LiZrPdIn [#216], neutral Zr on the Pd site, 32-atom supercell / PBEsol+DMFT / largest long-lived d-shell local moment in the paramagnetic state 0.000 μB / maximum equal-time d-shell moment 0.794 μB
CaV$_2$O$_5$ [#59] / PBEsol+DMFT (remark: not the ground state) / largest long-lived d-shell local moment in the paramagnetic state 1.001 μB / maximum equal-time d-shell moment 1.581 μB
NbSi$_7$N$_8$O$_4$ [#1], pair in the close arrangement / PBEsol+DMFT / largest long-lived d-shell local moment in the paramagnetic state 0.041 μB / maximum equal-time d-shell moment 1.462 μB
MgMnIn4S8 [R3m] / PBEsol+DMFT (remark: not the ground state) / largest long-lived d-shell local moment in the paramagnetic state 4.779 μB / maximum equal-time d-shell moment 4.802 μB
Mn2AlO6 [P-31m], (10-10) surface, 12.2 Å film / PBEsol+DMFT / largest long-lived d-shell local moment in the paramagnetic state 2.846 μB / maximum equal-time d-shell moment 3.076 μB
ScCr2AlS6 [R3], Cd substituting for Al, 1 in 4 / PBEsol+DMFT / largest long-lived d-shell local moment in the paramagnetic state 3.091 μB / maximum equal-time d-shell moment 3.309 μB
WO3 [P4/nmm], Fe substituting for W, 12.5% Fe / PBEsol+DMFT / largest long-lived d-shell local moment in the paramagnetic state 2.462 μB / maximum equal-time d-shell moment 2.794 μB
VPt$_3$S$_8$ [#164], Rh substituting for Pt (site 1 of 2), 1 in every 9 substituted / PBEsol+DMFT / largest long-lived d-shell local moment in the paramagnetic state 1.130 μB / maximum equal-time d-shell moment 2.007 μB
SrTiF$_5$ [#15], neutral Ti on the Sr site, 28-atom supercell / PBEsol+DMFT / largest long-lived d-shell local moment in the paramagnetic state 1.972 μB / maximum equal-time d-shell moment 2.039 μB
LaNiO3 [R-3c], Ru substituting for Ni, 25% Ru / PBEsol+DMFT / largest long-lived d-shell local moment in the paramagnetic state 2.497 μB / maximum equal-time d-shell moment 2.779 μB
Mn3Si [Fm-3m] / PBEsol+DMFT (remark: doubtful: the result may owe much to the strain of another method's geometry) / largest long-lived d-shell local moment in the paramagnetic state 2.232 μB / maximum equal-time d-shell moment 2.705 μB
Fe$_2$NiZnN [#123], neutral Ni-site vacancy, 30-atom supercell / PBEsol+DMFT / largest long-lived d-shell local moment in the paramagnetic state 1.714 μB / maximum equal-time d-shell moment 2.288 μB
Co$_2$B [#140] / PBEsol+DMFT / largest long-lived d-shell local moment in the paramagnetic state 0.454 μB / maximum equal-time d-shell moment 1.493 μB
VMoO$_5$ [#85] / PBEsol+DMFT / largest long-lived d-shell local moment in the paramagnetic state 0.798 μB / maximum equal-time d-shell moment 1.590 μB
cubic Laves phase TaCo$_2$ / PBEsol+DMFT / largest long-lived d-shell local moment in the paramagnetic state 0.269 μB / maximum equal-time d-shell moment 1.499 μB
double perovskite La$_2$NiTiO$_6$ / PBEsol+DMFT / largest long-lived d-shell local moment in the paramagnetic state 1.849 μB / maximum equal-time d-shell moment 1.896 μB